DFT-PBEsol predicts that the (010) surface plane of CdZnO2 (space group Pna2_1) (t_film = 13.7 Å) has a surface energy of 0.9 J/m2.
DFT-PBEsol predicts that the (010) surface of CsHgBrI2 (space group P21/m) (10.1 Å film) has a surface energy of 0.1 J/m2.
BLYP predicts that the (110) surface of AgSnBi (space group I4mm) (11.9 Å film) (remark: doubtful: it includes the strain energy of another functional's geometry) has a surface energy of 0.0 J/m2.
PET-OMat-S (machine-learned potential) gives the (10-10) surface of Sc3RhNi2Sn3 (space group P-62m) (6.3 Å film) a surface energy of 1.4 J/m2.
DFT-r2SCAN gives the (11-20) surface plane of indium monobismuthide (InBi) (space group P-6m2) (t_film = 12.0 Å) a surface energy of 0.3 J/m2.
DFT-PBEsol gives the (11-20) surface plane of Ti4SnN2O (space group P-6m2) (t_film = 4.6 Å) a surface energy of 2.1 J/m2.
r2SCAN+rVV10 gives the (100) surface plane of cobalt phosphosulphide (CoPS) (space group Pmn2_1) (t_film = 13.4 Å) a surface energy of 2.0 J/m2.
MACE-MPA-0 (machine-learned potential) predicts that the (001) surface plane of potassium nitrite (KNO2) (space group P2_1/c) (t_film = 16.8 Å) has a surface energy of 0.1 J/m2.
WC predicts that the (111) surface of L12 Fe3Ni (space group Pm-3m) (4.0 Å film) (remark: doubtful: it includes the strain energy of another functional's geometry) has a surface energy of 2.5 J/m2.
DFT-HSE06 gives the (110) surface plane of Hf5In (space group P4/mmm) (t_film = 8.8 Å) (remark: doubtful: it includes the strain energy of another functional's geometry) a surface energy of 1.7 J/m2.
DFT-PBEsol predicts that the (100) surface plane of La2Rh2Pd (space group Immm) (t_film = 9.1 Å) has a surface energy of 1.3 J/m2.
DFT-HSE06 predicts that the (100) surface of Co3Ga2Ge2 (space group Immm) (7.8 Å film) (remark: doubtful: it includes the strain energy of another functional's geometry) has a surface energy of 1.4 J/m2.